Computed values

HSE06 on r2SCAN geometries predicts that an H atom (neighbours In at 1.86 Å (which has 5 O), In at 1.89 Å (5 O); nearest O at 2.26 and 2.58 Å) at an O vacancy with one H 3.2 Å away (charge -1; as H on metal; the missing O was bonded to 4 In; the metals nearest to the vacant site are In at 1.8 Å, In at 1.8 Å, In at 2.4 Å, In at 3.8 Å and In at 3.8 Å) in amorphous In-Ga oxide (In:Ga = 3:1) (remark: such values missed their lab check, which had only other elements; a learned potential made the glass; metals trap two of the electrons, and in HSE06 such forms are almost never as stable as charge +1) has a quadrupole coupling C_Q of ²H of 0.050 MHz and a field-gradient asymmetry η of 0.40. LAK on r2SCAN geometries gives an H atom (neighbours In at 1.91 Å (which has 5 O), In at 2.02 Å (5 O); nearest O at 2.71 and 2.74 Å) at interstitial H (charge -1; as H on metal; nearest metals In at 1.9 Å, In at 2.0 Å, Zn at 2.9 Å, In at 3.1 Å and In at 3.1 Å) in amorphous In-Zn oxide (In:Zn = 2:1) (remark: such values missed their lab check, which had only other elements; a learned potential made the glass; usually not the lowest form at this charge) a quadrupole coupling C_Q of ²H of 0.056 MHz and a field-gradient asymmetry η of 0.10. r2SCAN predicts that an H atom (neighbours In at 1.90 Å (which has 4 O), In at 2.10 Å (5 O); nearest O at 2.48 and 2.63 Å) at interstitial H (charge -1; as H on metal; nearest metals In at 1.9 Å, In at 2.1 Å, Ga at 2.8 Å, In at 3.0 Å and Ga at 3.0 Å) in amorphous In-Ga-Zn oxide (In:Ga:Zn = 1:4:1) (remark: such values missed their lab check, which had only other elements; a learned potential made the glass; usually not the lowest form at this charge) has a quadrupole coupling C_Q of ²H of 0.030 MHz and a field-gradient asymmetry η of 0.85. r2SCAN predicts that an H atom (of a hydroxyl; nearest O at 0.966 and 3.04 Å; its O has Zn at 1.98 Å (which has 4 O), Zn at 2.10 Å (3 O), In at 2.54 Å (6 O)) at interstitial H (charge -1; as a hydroxyl; nearest metals Zn at 2.6 Å, Zn at 2.7 Å, In at 3.0 Å, Ga at 3.5 Å and In at 3.8 Å) in amorphous InGaZnO4 of low density (4.75 g/cm³) (remark: such values missed their lab check, which had only other elements; a learned potential made the glass; the structure isn't a minimum in HSE06; metals trap two of the electrons, and in HSE06 such forms are almost never as stable as charge +1; includes a lasting rearrangement of the glass) has a quadrupole coupling C_Q of ²H of 0.304 MHz and a field-gradient asymmetry η of 0.02. LAK on r2SCAN geometries gives an H atom (neighbours In at 1.89 Å (which has 5 O), In at 2.20 Å (5 O); nearest O at 2.53 and 2.66 Å) at interstitial H (charge -1; as H on metal; nearest metals In at 1.9 Å, In at 2.2 Å, Ga at 2.8 Å, Zn at 2.9 Å and In at 2.9 Å) in amorphous multicomponent oxide with In, Ga and Zn cations in a mole ratio of 3:1:1 (remark: such values missed their lab check, which had only other elements; a learned potential made the glass; usually not the lowest form at this charge) a quadrupole coupling C_Q of ²H of 0.033 MHz and a field-gradient asymmetry η of 0.54. HSE06 on r2SCAN geometries predicts that an H atom (neighbours Ga at 1.65 Å (which has 3 O), Zn at 1.87 Å (3 O); nearest O at 2.81 and 2.92 Å) at an O vacancy holding one H (charge +1; as H on metal; the missing O was bonded to 1 Ga and 2 Zn; nearest metals Ga at 1.9 Å, Zn at 1.9 Å, Zn at 2.5 Å, Ga at 3.3 Å and Zn at 3.4 Å) in amorphous multicomponent oxide with In, Ga and Zn cations in a mole ratio of 1:1:2 (remark: such values missed their lab check, which had only other elements; a learned potential made the glass) has a quadrupole coupling C_Q of ²H of 0.066 MHz and a field-gradient asymmetry η of 0.23. r2SCAN gives an H atom (of a hydroxyl; nearest O at 0.978 and 2.08 Å; its O has Ga at 1.88 Å (which has 4 O), In at 2.22 Å (5 O)) at interstitial H (charge +1; as a hydroxyl; nearest metals Ga at 2.3 Å, Zn at 2.5 Å, In at 2.6 Å, Ga at 3.0 Å and In at 3.2 Å) in amorphous multicomponent oxide with In, Ga and Zn cations in a mole ratio of 2:3:1 (remark: such values missed their lab check, which had only other elements; a learned potential made the glass) a quadrupole coupling C_Q of ²H of 0.259 MHz and a field-gradient asymmetry η of 0.11. HSE06 on r2SCAN geometries gives an H atom (of a hydroxyl; nearest O at 0.989 and 1.89 Å; its O has Zn at 2.11 Å (which has 5 O), Zn at 2.13 Å (4 O), In at 2.32 Å (5 O)) at interstitial H (charge +1; as a hydroxyl; nearest metals Zn at 2.4 Å, Zn at 2.5 Å, Zn at 2.6 Å, In at 2.7 Å and Zn at 3.0 Å) in In-Zn-O in the amorphous phase (In:Zn at. ratio 1:2) (remark: such values missed their lab check, which had only other elements; a learned potential made the glass) a quadrupole coupling C_Q of ²H of 0.228 MHz and a field-gradient asymmetry η of 0.07. LAK on r2SCAN geometries gives an H atom (of a hydroxyl; nearest O at 0.973 and 2.35 Å; its O has Zn at 1.99 Å (which has 4 O), In at 2.24 Å (4 O), In at 2.44 Å (6 O)) at interstitial H (charge -1; as a hydroxyl; nearest metals Zn at 2.4 Å, In at 2.7 Å, In at 2.8 Å, In at 2.8 Å and Ga at 3.4 Å) in amorphous multicomponent oxide with In, Ga and Zn cations in a mole ratio of 4:2:3 (remark: such values missed their lab check, which had only other elements; a learned potential made the glass; it may ionize in a larger cell; metals trap two of the electrons, and in HSE06 such forms are almost never as stable as charge +1; includes a lasting rearrangement of the glass) a quadrupole coupling C_Q of ²H of 0.280 MHz and a field-gradient asymmetry η of 0.03. r2SCAN gives an H atom (of a hydroxyl; nearest O at 1.003 and 1.73 Å; its O has Ga at 1.88 Å (which has 4 O), Ga at 1.90 Å (4 O)) at interstitial H (charge +1; as a hydroxyl; nearest metals Ga at 2.4 Å, Ga at 2.5 Å, Zn at 2.8 Å, Zn at 2.8 Å and Ga at 3.0 Å) in Ga-Zn-O in the amorphous phase (Ga:Zn at. ratio 1:1) (remark: such values missed their lab check, which had only other elements; a learned potential made the glass) a quadrupole coupling C_Q of ²H of 0.188 MHz and a field-gradient asymmetry η of 0.14. r2SCAN gives an H atom (neighbours Ga at 1.60 Å (which has 3 O); nearest O at 2.56 and 2.64 Å) at an O vacancy holding two H (charge +2; as one H on metal and a hydroxyl; the missing O was bonded to 3 Ga; nearest metals Ga at 1.9 Å, Ga at 2.3 Å, Ga at 2.5 Å, Ga at 2.7 Å and Ga at 2.9 Å) in glassy Ga2O3 (remark: such values missed their lab check, which had only other elements; a learned potential made the glass) a quadrupole coupling C_Q of ²H of 0.065 MHz and a field-gradient asymmetry η of 0.04. r2SCAN gives an H atom (neighbours Zn at 1.85 Å (which has 3 O), In at 1.90 Å (4 O); nearest O at 2.71 and 2.71 Å) at an O vacancy holding one H (charge +1; as H on metal; the missing O was bonded to 1 In, 1 Ga and 2 Zn; nearest metals In at 2.0 Å, Zn at 2.1 Å, Zn at 2.3 Å, Ga at 2.5 Å and In at 3.6 Å) in amorphous multicomponent oxide with In, Ga and Zn cations in a mole ratio of 3:2:1 (remark: such values missed their lab check, which had only other elements; a learned potential made the glass; includes a lasting rearrangement of the glass) a quadrupole coupling C_Q of ²H of 0.042 MHz and a field-gradient asymmetry η of 0.23. HSE06 on r2SCAN geometries predicts that an H atom (of a hydroxyl; nearest O at 1.009 and 1.62 Å; its O has Zn at 2.00 Å (which has 4 O), In at 2.20 Å (5 O), In at 2.22 Å (5 O)) at an O vacancy holding two H (charge +2; as one H on metal and a hydroxyl; the missing O was bonded to 2 In and 2 Zn; nearest metals Zn at 1.9 Å, In at 2.1 Å, Zn at 2.6 Å, In at 3.0 Å and In at 3.6 Å) in In-Zn-O in the amorphous phase (In:Zn at. ratio 1:1) (remark: such values missed their lab check, which had only other elements; a learned potential made the glass) has a quadrupole coupling C_Q of ²H of 0.170 MHz and a field-gradient asymmetry η of 0.02. LAK on r2SCAN geometries gives an H atom (neighbours In at 1.81 Å (which has 4 O), In at 2.00 Å (5 O); nearest O at 2.56 and 2.73 Å) at an O vacancy with one H 2.8 Å away (charge -1; as H on metal; the missing O was bonded to 2 In and 1 Zn; the metals nearest to the vacant site are In at 1.8 Å, Zn at 1.9 Å, In at 2.5 Å, Zn at 2.7 Å and In at 3.6 Å) in In-Zn-O in the amorphous phase (In:Zn at. ratio 5:1) (remark: such values missed their lab check, which had only other elements; a learned potential made the glass; it may ionize in a larger cell; metals trap two of the electrons, and in HSE06 such forms are almost never as stable as charge +1) a quadrupole coupling C_Q of ²H of 0.076 MHz and a field-gradient asymmetry η of 0.05. HSE06 on r2SCAN geometries gives an H atom (neighbours In at 1.80 Å (which has 4 O), In at 2.02 Å (5 O); nearest O at 2.62 and 2.74 Å) at interstitial H (charge -1; as H on metal; nearest metals In at 1.8 Å, In at 2.0 Å, Ga at 3.1 Å, Ga at 3.5 Å and Ga at 3.7 Å) in amorphous In-Ga oxide (In:Ga = 1:1) (remark: such values missed their lab check, which had only other elements; a learned potential made the glass; usually not the lowest form at this charge) a quadrupole coupling C_Q of ²H of 0.078 MHz and a field-gradient asymmetry η of 0.03. LAK on r2SCAN geometries gives an H atom (neighbours Ga at 1.64 Å (which has 4 O), In at 2.34 Å (2 O); nearest O at 2.60 and 2.64 Å) at an O vacancy with one H 3.7 Å away (charge -1; as H on metal; the missing O was bonded to 1 In, 1 Ga and 1 Zn; the metals nearest to the vacant site are In at 2.2 Å, In at 2.6 Å, Ga at 3.3 Å, Zn at 3.6 Å and Ga at 3.8 Å) in amorphous multicomponent oxide with In, Ga and Zn cations in a mole ratio of 2:1:1 (remark: such values missed their lab check, which had only other elements; a learned potential made the glass; it may ionize in a larger cell; metals trap two of the electrons, and in HSE06 such forms are almost never as stable as charge +1; includes a lasting rearrangement of the glass) a quadrupole coupling C_Q of ²H of 0.062 MHz and a field-gradient asymmetry η of 0.13. r2SCAN predicts that an H atom (of a hydroxyl; nearest O at 0.996 and 1.62 Å; its O has Ga at 1.92 Å (which has 4 O), In at 2.24 Å (5 O)) at interstitial H (charge -1; as a hydroxyl; nearest metals Ga at 2.6 Å, In at 2.7 Å, Ga at 2.8 Å, Ga at 2.9 Å and Ga at 3.2 Å) in In-Ga-O in the amorphous phase (In:Ga at. ratio 1:5) (remark: such values missed their lab check, which had only other elements; a learned potential made the glass; metals trap two of the electrons, and in HSE06 such forms are almost never as stable as charge +1; includes a lasting rearrangement of the glass) has a quadrupole coupling C_Q of ²H of 0.200 MHz and a field-gradient asymmetry η of 0.10. HSE06 on r2SCAN geometries predicts that an H atom (neighbours Ga at 1.77 Å (which has 4 O), Ga at 1.79 Å (4 O); nearest O at 2.60 and 2.70 Å) at an O vacancy holding one H (charge +1; as H on metal; the missing O was bonded to 1 In and 2 Ga; nearest metals Ga at 1.8 Å, Ga at 2.0 Å, In at 2.6 Å, In at 3.3 Å and In at 3.3 Å) in In-Ga-O in the amorphous phase (In:Ga at. ratio 2:1) (remark: such values missed their lab check, which had only other elements; a learned potential made the glass) has a quadrupole coupling C_Q of ²H of 0.072 MHz and a field-gradient asymmetry η of 0.08. LAK on r2SCAN geometries predicts that an H atom (neighbours Zn at 1.59 Å (which has 3 O), Zn at 1.90 Å (3 O); nearest O at 2.57 and 2.81 Å) at an O vacancy holding one H (charge -1; as H on metal; the missing O was bonded to 1 Ga and 2 Zn; nearest metals Zn at 1.4 Å, Ga at 1.8 Å, Zn at 2.0 Å, Zn at 3.4 Å and In at 3.6 Å) in amorphous multicomponent oxide with In, Ga and Zn cations in a mole ratio of 1:1:4 (remark: such values missed their lab check, which had only other elements; a learned potential made the glass; it may ionize in a larger cell; metals trap two of the electrons, and in HSE06 such forms are almost never as stable as charge +1) has a quadrupole coupling C_Q of ²H of 0.062 MHz and a field-gradient asymmetry η of 0.28. HSE06 on r2SCAN geometries predicts that an H atom (of a hydroxyl; nearest O at 0.992 and 1.78 Å; its O has In at 2.21 Å (which has 6 O), In at 2.24 Å (5 O), In at 2.37 Å (6 O)) at interstitial H (charge +1; as a hydroxyl; nearest metals Ga at 2.5 Å, In at 2.6 Å, In at 2.6 Å, In at 2.9 Å and In at 3.1 Å) in amorphous multicomponent oxide with In, Ga and Zn cations in a mole ratio of 5:1:3 (remark: such values missed their lab check, which had only other elements; a learned potential made the glass) has a quadrupole coupling C_Q of ²H of 0.217 MHz and a field-gradient asymmetry η of 0.04. r2SCAN predicts that an H atom (neighbours In at 1.92 Å (which has 4 O), In at 1.97 Å (5 O); nearest O at 2.47 and 2.53 Å) at interstitial H (charge -1; as H on metal; nearest metals In at 1.9 Å, In at 2.0 Å, Zn at 2.5 Å, In at 3.0 Å and In at 3.6 Å) in amorphous In-Ga-Zn oxide (In:Ga:Zn = 10:1:1) (remark: such values missed their lab check, which had only other elements; a learned potential made the glass; usually not the lowest form at this charge) has a quadrupole coupling C_Q of ²H of 0.034 MHz and a field-gradient asymmetry η of 0.69. r2SCAN gives an H atom (neighbours Ga at 1.57 Å (which has 3 O), Zn at 1.75 Å (4 O); nearest O at 2.31 and 2.47 Å) at an O vacancy with one H 4.2 Å away (charge -1; as H on metal; the missing O was bonded to 1 Ga and 3 Zn; the metals nearest to the vacant site are Zn at 1.4 Å, Zn at 1.4 Å, Zn at 1.6 Å, Zn at 3.4 Å and Zn at 3.4 Å) in amorphous In-Ga-Zn oxide (In:Ga:Zn = 1:3:6) (remark: such values missed their lab check, which had only other elements; a learned potential made the glass; metals trap two of the electrons, and in HSE06 such forms are almost never as stable as charge +1) a quadrupole coupling C_Q of ²H of 0.096 MHz and a field-gradient asymmetry η of 0.15. LAK on r2SCAN geometries gives an H atom (neighbours Ga at 1.61 Å (which has 4 O), Ga at 1.84 Å (4 O); nearest O at 2.28 and 2.45 Å) at an O vacancy holding two H (charge 0; as two H on metals; the missing O was bonded to 3 Ga; nearest metals Ga at 1.9 Å, Ga at 2.3 Å, Ga at 2.7 Å, Ga at 3.0 Å and Ga at 3.3 Å) in In-Ga-O in the amorphous phase (In:Ga at. ratio 1:2) (remark: such values missed their lab check, which had only other elements; a learned potential made the glass; includes a lasting rearrangement of the glass) a quadrupole coupling C_Q of ²H of 0.083 MHz and a field-gradient asymmetry η of 0.27. HSE06 on r2SCAN geometries gives an H atom (neighbours Ga at 1.68 Å (which has 4 O), Zn at 1.71 Å (3 O); nearest O at 2.60 and 2.63 Å) at an O vacancy holding one H (charge +1; as H on metal; the missing O was bonded to 2 Ga and 1 Zn; nearest metals Ga at 1.7 Å, Zn at 1.8 Å, Ga at 3.0 Å, Zn at 3.3 Å and Ga at 3.5 Å) in Ga-Zn-O in the amorphous phase (Ga:Zn at. ratio 2:1) (remark: such values missed their lab check, which had only other elements; a learned potential made the glass) a quadrupole coupling C_Q of ²H of 0.076 MHz and a field-gradient asymmetry η of 0.24. LAK on r2SCAN geometries predicts that an H atom (neighbours Ga at 1.63 Å (which has 4 O), Zn at 1.77 Å (3 O); nearest O at 2.75 and 2.84 Å; H at 2.15 Å) at an O vacancy holding two H (charge 0; as two H on metals; the missing O was bonded to 2 Ga and 1 Zn; nearest metals Zn at 1.7 Å, Ga at 2.3 Å, Ga at 2.3 Å, Zn at 3.4 Å and Ga at 3.4 Å) in amorphous Ga-Zn oxide (Ga:Zn = 1:2) (remark: such values missed their lab check, which had only other elements; a learned potential made the glass) has a quadrupole coupling C_Q of ²H of 0.087 MHz and a field-gradient asymmetry η of 0.14. LAK on r2SCAN geometries gives an H atom (of a hydroxyl; nearest O at 1.015 and 1.61 Å; its O has In at 2.14 Å (which has 5 O), In at 2.27 Å (6 O), In at 2.42 Å (6 O)) at interstitial H (charge +1; as a hydroxyl; nearest metals In at 2.5 Å, In at 2.6 Å, In at 2.7 Å, In at 2.8 Å and In at 2.9 Å) in glassy In2O3 (remark: such values missed their lab check, which had only other elements; a learned potential made the glass) a quadrupole coupling C_Q of ²H of 0.156 MHz and a field-gradient asymmetry η of 0.08. LAK on r2SCAN geometries gives an H atom (neighbours In at 1.75 Å (which has 5 O); nearest O at 2.57 and 2.79 Å) at an O vacancy holding two H (charge +2; as one H on metal and a hydroxyl; the missing O was bonded to 2 In and 1 Zn; nearest metals In at 1.8 Å, Zn at 2.5 Å, Zn at 2.7 Å, In at 2.8 Å and Zn at 3.2 Å) in amorphous multicomponent oxide with In, Ga and Zn cations in a mole ratio of 2:1:2 (remark: such values missed their lab check, which had only other elements; a learned potential made the glass; the structure isn't a minimum in HSE06; includes a lasting rearrangement of the glass) a quadrupole coupling C_Q of ²H of 0.057 MHz and a field-gradient asymmetry η of 0.15. LAK on r2SCAN geometries predicts that an H atom (of a hydroxyl; nearest O at 0.975 and 2.20 Å; its O has Zn at 1.94 Å (which has 4 O), Zn at 2.02 Å (4 O), Zn at 2.12 Å (4 O)) at an O vacancy holding two H (charge +2; as one H on metal and a hydroxyl; the missing O was bonded to 1 Ga and 3 Zn; nearest metals Ga at 1.7 Å, Zn at 2.1 Å, Zn at 2.1 Å, Zn at 2.3 Å and Zn at 3.4 Å) in Ga-Zn-O in the amorphous phase (Ga:Zn at. ratio 1:5) (remark: such values missed their lab check, which had only other elements; a learned potential made the glass) has a quadrupole coupling C_Q of ²H of 0.268 MHz and a field-gradient asymmetry η of 0.04. HSE06 on r2SCAN geometries predicts that an H atom (of a hydroxyl; nearest O at 0.971 and 2.17 Å; its O has Zn at 1.94 Å (which has 4 O), Zn at 2.08 Å (4 O)) at an O vacancy holding two H (charge +2; as one H on metal and a hydroxyl; the missing O was bonded to 4 In; nearest metals In at 2.2 Å, In at 2.2 Å, In at 2.5 Å, Zn at 3.0 Å and In at 3.1 Å) in amorphous In-Ga-Zn oxide (In:Ga:Zn = 2:1:3) (remark: such values missed their lab check, which had only other elements; a learned potential made the glass; includes a lasting rearrangement of the glass) has a quadrupole coupling C_Q of ²H of 0.284 MHz and a field-gradient asymmetry η of 0.04. r2SCAN gives an H atom (of a hydroxyl; nearest O at 1.005 and 1.62 Å; its O has In at 2.08 Å (which has 6 O), In at 2.13 Å (6 O), Zn at 2.15 Å (5 O)) at interstitial H (charge +1; as a hydroxyl; nearest metals In at 2.5 Å, Ga at 2.5 Å, In at 2.6 Å, In at 2.7 Å and Zn at 2.8 Å) in amorphous multicomponent oxide with In, Ga and Zn cations in a mole ratio of 3:1:2 (remark: such values missed their lab check, which had only other elements; a learned potential made the glass) a quadrupole coupling C_Q of ²H of 0.180 MHz and a field-gradient asymmetry η of 0.03. HSE06 on r2SCAN geometries predicts that an H atom (of a hydroxyl; nearest O at 0.974 and 2.02 Å; its O has Ga at 1.96 Å (which has 5 O), Ga at 1.97 Å (5 O)) at interstitial H (charge -1; as a hydroxyl; nearest metals Ga at 2.4 Å, Ga at 2.5 Å, Ga at 2.5 Å, Ga at 2.7 Å and Ga at 2.9 Å) in Ga-Zn-O in the amorphous phase (Ga:Zn at. ratio 5:1) (remark: such values missed their lab check, which had only other elements; a learned potential made the glass; metals trap two of the electrons; includes a lasting rearrangement of the glass) has a quadrupole coupling C_Q of ²H of 0.264 MHz and a field-gradient asymmetry η of 0.05. HSE06 on r2SCAN geometries gives an H atom (of a hydroxyl; nearest O at 0.983 and 1.79 Å; its O has In at 2.06 Å (which has 6 O), In at 2.42 Å (5 O)) at interstitial H (charge +1; as a hydroxyl; nearest metals Ga at 2.4 Å, In at 2.6 Å, Zn at 2.9 Å, In at 3.1 Å and In at 3.2 Å) in amorphous multicomponent oxide with In, Ga and Zn cations in a mole ratio of 5:1:6 (remark: such values missed their lab check, which had only other elements; a learned potential made the glass) a quadrupole coupling C_Q of ²H of 0.236 MHz and a field-gradient asymmetry η of 0.08.